First-principles data

the aqueous conversion of [TeO2F2]²⁻ (seesaw, singlet) to [TeOF2(OH)2]²⁻ (square pyramidal, singlet), balanced by liquid water | PBE0-D3(BJ)/SMD//B3LYP-D4 with no outer waters (remark: not checked against measurements) | standard Gibbs energy change at 25 °C: 24.1 kJ/mol
Ga2O3 with an amorphous structure, O atom (neighbours Ga at 1.85 Å (which has 4 O), Ga at 1.85 Å (5 O), Ga at 2.06 Å (4 O); 2.12 Å from the defect) at an O vacancy holding two H (charge 0; as two H on metals; the missing O was bonded to 3 Ga; nearest metals Ga at 1.6 Å, Ga at 2.0 Å, Ga at 2.1 Å, Ga at 3.0 Å and Ga at 3.6 Å) | r2SCAN ΔSCF (remark: not checked against measurements; a learned potential made the glass) | core-level O 1s binding-energy shift (relative to its element's mean in the defect-free film): -0.23 eV
cubic Y2O3, N_O, total spin moment of 0 μB in the +1 charge state and 1 μB in the 0 charge state | r²SCAN (remark: one charge is never the lowest (negative U); the spin is unsure; such values missed their lab check) | relaxation energy (charge 0, from the geometry of charge +1): 4.08 eV
uncovered monoclinic HfO2(-111), reaction SiCl4 → SiCl3* + Cl* (dissociative adsorption), surface cell area 1.31 nm² | r2SCAN+rVV10 | length of the new Si-O bond in the product: 1.59 Å | length of the new Cl-Hf bond in the product: 2.43 Å
intermediate formed during In–O scission of the In2O3 model cluster InCl2(H2O)-OIn(OH)2(H2O) by aqueous HF, 3 further explicit waters, etchant at 1 mol/L, a path on which the metal first binds the new group; at this point: with the bond whole and a new group other than water on the metal | B3LYP-D4/C-PCM | In-O distance (bond to the leaving group): 2.161 Å | In-F distance (new bond): 2.124 Å | angle between the new bond and the bond to the leaving group: 93 degrees
alpha-Al2O3 (space group R-3c), Cl on O's site next to Zr on Al's site, charge 0, spin 1, about C1 symmetry, nucleus: Cl with 3 Al at 2.11 to 2.26 Å and 1 Zr at 2.35 Å, part of the defect, 2.35 Å from the atom with the most spin | DD-PBE0 on HSE06 geometries (remark: the ground state is unsure; the isotropic part lacks core polarization) | isotropic ³⁵Cl hyperfine coupling a: -5.53 MHz | axial ³⁵Cl hyperfine coupling b (A∥ = a + 2b): 1.44 MHz
an O vacancy with added H near the interface of monoclinic HfO2(001) on amorphous SiO2, 0.8 Å into the monoclinic HfO2 from interface 2 | r²SCAN (remark: one site in one model; the defect moves or rebonds away from this site; the passivant doesn't stay bonded at the defect; includes a wider rearrangement of the stack; its depth differs with its charge; not checked against measurements) | binding energy (positive if bound) relative to a free H atom (Fermi level at the VBM of monoclinic HfO2): 4.45 eV
Te-doped diamond (Fd-3m) with [Te] = 2.8×10²¹ cm⁻³ (1.56 at.% on C sites), periodically repeated neutral impurity with 3m point symmetry, at the pure host's r2SCAN lattice constants, SOC not included | r²SCAN (remark: not checked against measurements; another form is close in energy, and other methods may prefer it) | calculated mean energy of the impurity band in the gap (above the valence band edge): 3.64 eV | calculated bottom of the impurity band in the gap (above the valence band edge): 3.16 eV | calculated top of the impurity band in the gap (above the valence band edge): 3.87 eV | filling of the impurity band in the gap: 100 % | share on Te of the impurity band in the gap: 35 % | share on Te's neighbors of the impurity band in the gap: 32 %
F on O's site in amorphous Ga-Zn oxide (Ga:Zn = 2:1), mean over sites | r2SCAN + transition-state theory (remark: a learned potential made the glass; not checked against measurements; a lower hop is often missed; one hop doesn't show how mobile it is) | log10 of the lowest-barrier hop's rate per second (charge +1, F moves to another place, at 100 °C): -7.7 | log10 of the lowest-barrier hop's rate per second (charge +1, F moves to another place, at 250 °C): -1.7 | log10 of the lowest-barrier hop's rate per second (charge +1, F moves to another place, at 400 °C): 1.5
OH-terminated amorphous SiO2 (4.1 OH nm⁻²), band of the O-H stretch of hydrogen-bonded OH bonded to Si (one mode per cell) at the reacting site before the step O-H* + O-HfI3* → (O)2HfI2* + HI (earlier: HfI4 binds at O-H and loses I as HI), 1.5 nm² supercell | rev-vdW-DF2 (remark: not checked against measurements; one small patch, and a learned potential made the glass) | infrared intensity (per cell, field normal to the surface): 28 km/mol
amorphous In-Zn mixed oxide with a molar In-to-Zn ratio of 1:5, O atom (neighbours Zn at 1.84 Å (which has 4 O), Zn at 1.96 Å (4 O), Zn at 2.00 Å (5 O), In at 2.54 Å (5 O)), defect-free, melt-quenched sample 2, broadened by 1 eV, energy scale aligned to the experimental peak of ZnO | LAK with a full core hole on r2SCAN geometries (remark: such values missed their lab check; a learned potential made the glass) | onset of the O K-edge absorption (where the cross-section reaches 0.25 Mb): 531.48 eV | centroid of the O K-edge absorption (over 528 to 548 eV): 538.57 eV | peak energy of the O K-edge absorption (1st of 4 peaks): 532.9 eV | peak energy of the O K-edge absorption (2nd of 4 peaks): 536.6 eV | peak energy of the O K-edge absorption (3rd of 4 peaks): 541.5 eV | peak energy of the O K-edge absorption (4th of 4 peaks): 546.8 eV
atomic Al on Al-precovered Rh(111) (11.4 Al/nm²), 1.57 nm² surface supercell | r2SCAN+rVV10//rev-vdW-DF2 (remark: the same calculation in rev-vdW-DF2 missed its lab check on clean surfaces; the surface itself rearranges; the layer has a lower arrangement that the search missed; the search may have missed a lower arrangement of the layer; the slab's lower magnetic state isn't used) | formation energy (against Al(s)): -1.10 eV
cubic Sc2O3, W_i, μi = μi(pure element) for every species | HSE (remark: a lower state may be missing; a hybrid suits this metal reservoir poorly; not checked against measurements) | formation energy with Fermi level in mid gap: 4.67 eV | most stable charge with Fermi level in mid gap: 3 e | formation energy with Fermi level at valence band top (charge +5): -8.21 eV | formation energy with Fermi level at valence band top (charge +4): -6.25 eV | formation energy with Fermi level at valence band top (charge +3): -3.90 eV | formation energy with Fermi level at valence band top (charge +2): -0.83 eV
amorphous In-Zn mixed oxide with a molar In-to-Zn ratio of 1:3, O atom (bonded to 1 In and 3 Zn; 3.44 Å from the defect) at an O vacancy (charge 0; the missing O was bonded to 2 In and 1 Zn; nearest metals In at 2.0 Å, In at 2.1 Å, Zn at 2.6 Å, Zn at 2.8 Å and Zn at 3.4 Å) | r²SCAN (remark: such values missed their lab check; a learned potential made the glass; it may ionize in a larger cell) | quadrupole coupling C_Q of ¹⁷O: 2.36 MHz | field-gradient asymmetry η: 0.85
InAlP2, P-4m2 phase, with 3.12% of P replaced by O (6.8 × 10^20 cm^-3), neutral dopants arranged periodically in an ordered alloy, fixed undoped r2SCAN cell, without spin-orbit interaction | LAK on r2SCAN geometries (remark: not checked against measurements) | energy of the conduction valley at 0.21 of the way from Γ to Z relative to the band edge (undoped host): 0.137 eV | change on doping in the energy of the conduction valley at 0.21 of the way from Γ to Z relative to the band edge: -0.039 eV | energy of the conduction valley at R relative to the band edge (undoped host): 0.323 eV
polar orthorhombic (Pca21) Hf0.5Zr0.5O2 with Ba on 3.12% of the cation sites and compensating vacancies on 1.56% of the O sites, clamped to the polar phase's (111) plane at +3% biaxial strain, in its own lowest orientation, one quasi-random Zr16Hf15BaO63 cell | HSE06 on r2SCAN+rVV10 geometries (remark: not checked against measurements) | energy relative to the polar Pca21 film: 0.0 meV per formula unit
Si46N32C26H28 model of a-SiCN:H at 21 at% H, one CH4 molecule, at one cell's bottleneck, in a ring of 10 Si, 6 C and 4 N atoms, centred 1.82 Å from the nearest atom of the undisturbed glass, closest contact H to H 1.73 Å, at the transition state | r2SCAN+rVV10 (remark: the glass is a bond-switching model; for the intact gas, which may also react with the glass) | harmonic wavenumber of the guest with the glass held still (7th highest mode): 1340 cm-1 | harmonic wavenumber of the guest with the glass held still (8th highest mode): 1340 cm-1 | harmonic wavenumber of the guest with the glass held still (9th highest mode): 1330 cm-1 | harmonic wavenumber of the guest with the glass held still (10th highest mode): 590 cm-1 | harmonic wavenumber of the guest with the glass held still (11th highest mode): 400 cm-1 | harmonic wavenumber of the guest with the glass held still (12th highest mode): 340 cm-1
interstitial O in a-InGaZnO4 cooled at a rate of 270 K ps⁻¹, at a site where it rests at charge 0 as a peroxide ion, with O bonded to In at 2.15 Å, In at 2.21 Å, Zn at 2.36 Å, and O bonded to Zn at 1.99 Å, Zn at 2.12 Å, Fermi level at the conduction band minimum, against ½O2 | DD-PBE0 (remark: a learned potential made the glass; not checked against measurements, and a related check on crystals missed; one site in one model) | formation energy (charge 0): 0.72 eV | formation energy (charge -2): -1.90 eV
Si(100)-(2×1), with one H on each dimer atom, then modified (added HCl: 5.1 per nm²), recoil ejection of Cl from the surface, kick along the outward normal to the Cl atom, which has 1 Cl-Si bond to the surface and is outermost, 1.18 nm² cell at 0 K, one trajectory after a recoil of 4.585 eV, the departing fragment being the kicked atoms with any ligands that hung on them, less any that have broken away | r2SCAN molecular dynamics | kinetic energy of the departing fragment along the normal (at 10.37 fs): 4.02 eV | kinetic energy of the departing fragment along the normal (at 22.62 fs): 2.83 eV | kinetic energy of the departing fragment along the normal (at 38.02 fs): 1.50 eV | kinetic energy of the departing fragment along the normal (at 60.02 fs): 0.28 eV | kinetic energy of the departing fragment along the normal (at 123.82 fs): 0.05 eV | kinetic energy of the departing fragment along the normal (at 233.82 fs): 0.20 eV
monoclinic ZrO2, Ni_Zr, charge +1, spin 1/2, about C1 symmetry, nucleus: O with 1 Ni at 1.93 Å and 2 Zr at 2.42 to 2.47 Å, with the most spin | r2SCAN on HSE06 geometries (remark: a lower, rearranged state exists) | quadrupole coupling eQVzz/h of ¹⁷O: -11.8 MHz | net spin on the atom (in its Voronoi cell): 0.852 electrons
5-atom Sn nanocluster on ML h-BN, most stable flat-lying geometry | r2SCAN+rVV10 | shortest Sn-Sn distance within the cluster: 2.83 Å | shortest distance to a surface N atom: 3.39 Å | net Bader charge on the cluster: 0.09 e | net Hirshfeld spin moment on the cluster: 1.9 μB | adhesion energy against the free cluster frozen in this shape (positive if bound): 0.76 eV
one Ne atom on free-standing graphene with a divacancy whose 4 rim atoms each carry one H | HSE06-D3(BJ) on r2SCAN+rVV10 geometries (remark: r2SCAN+rVV10 missed its lab check on the few such cases measured) | adsorption energy (in its physisorption well, negative if bound): -0.037 eV
monoclinic HfO2 (P21/c) missing 3.12% of its O atoms, with the resulting vacancies uncompensated, epitaxially matched to polar-phase (111) at +2% in-plane biaxial strain, oriented to minimize its own energy, Hf32O62 cell | HSE06 on r2SCAN+rVV10 geometries (remark: not checked against measurements) | highest filled level relative to the polar Pca21 film's (aligned at the anions): 0.24 eV | lowest empty level relative to the polar Pca21 film's (aligned at the anions): 0.20 eV
reaction Ru(tmm)(CO)3* → Ru(CH2C(CH)CH2)(CO)3* + H* on Ru(10-15) precovered with 8.9 O per nm², 1.69 nm² cell, tmm: trimethylenemethane | harmonic transition-state theory on rev-vdW-DF2 (remark: this method missed its lab check on clean surfaces' barriers; the layer has a lower arrangement that the search missed; the layer rearranges into a higher form than its reference, and a lower one may exist; the search may have missed a lower arrangement of the layer; the barrier may be too low, as DFT didn't follow the whole path; may be too fast, as any rise to the separated fragments isn't counted) | log10 of the reaction probability per collision from the gas (300 °C, if the layer doesn't block it): 0.0
clean Ni(111), ordered monolayer of the carboxylic acid C12H24O2 (R-COOH → RCOO* + ½ H2, R = undecyl), areal density 5.5 nm⁻², 2-molecule supercell | r2SCAN+rVV10 on rev-vdW-DF2 geometries (remark: not checked against measurements) | reaction energy per molecule (from the uncoated surface and the gas, negative if favourable): -2.02 eV | work function of the uncoated surface: 5.02 eV
zinc-blende CdTe (space group F-43m, cubic), Vac_Cd–F_Te center, charge -1, atom: F with 2 Cd at 2.21 to 2.22 Å, part of the defect | HSE06 ΔSCF on r2SCAN geometries (remark: such values missed their lab check, which had only other elements) | core-level F 1s binding-energy shift (relative to F on Te's site at charge +1): -0.54 eV
wurtzite GaN (space group P6_3mc, hexagonal), S_N–Cd_Ga center, charge +1, spin 1/2, about C1 symmetry, nucleus: Ga with 4 N at 1.93 to 1.95 Å, 1.95 Å from the atom with the most spin, the higher in isotropic coupling's size of 2 such | DD-PBE0 on HSE06 geometries | quadrupole coupling eQVzz/h of ⁶⁹Ga: 10.2 MHz | net spin on the atom (in its Voronoi cell): -0.005 electrons
Mo2C (space group Pbcn, orthorhombic), Mg diffusion by exchange with a vacancy, on the Mo site, paired with a V_Mo, axes a < c < b | r²SCAN (remark: this method missed its lab check) | activation energy of diffusion at a fixed vacancy concentration: 2.57 eV
Ge–O bond cleavage by HCl in the germanium silicate cluster model GeF3-OSi(OH)3 in aqueous solution, associative mechanism, 3 additional explicit waters, preformed etchant complex at 1 mol/L | LC-ωPBE-D3(BJ)/SMD//B3LYP-D4 (remark: this method missed its lab check; the change with temperature is unreliable) | log10 of the Eyring rate per bond in s⁻¹ (80 °C, 1 mol/L of preassociated etchant): 8.2
clean β-Mo2N(001), etch step *NH2 + *NH → *N + NH3(g) (NH3 forming from NH2 and a neighbouring NH; once the site has reacted with 3 HBr), surface unit cell of 1.44 nm² | r2SCAN+rVV10 (remark: its electronic state is in doubt; other bonds change too; r2SCAN+rVV10's magnetism here may be an artefact; the initial surface may have a lower form; the surface is metastable, as it has a lower form) | zero-point correction to the reaction energy (to the separated products): -0.08 eV
2H-MoTe2 (P63/mmc) with I on 1% of the Te sites (2.6×10²⁰ cm⁻³), bulk layered crystal, periodic array of neutral dopants, at the undoped r2SCAN+rVV10 lattice, no spin-orbit coupling | r2SCAN on r2SCAN+rVV10 geometries (remark: the same calculation in HSE06 missed its lab check) | calculated change in the band gap on doping (between the host-like band edges): -0.014 eV
the gas-phase dissociative electron attachment e⁻ + AsH(OiPr)2 → AsH(OiPr) + OiPr⁻ | CCSD(T)//ωB97X-D3(BJ) (remark: not checked against measurements) | thermochemical threshold energy at 0 K: 1.45 eV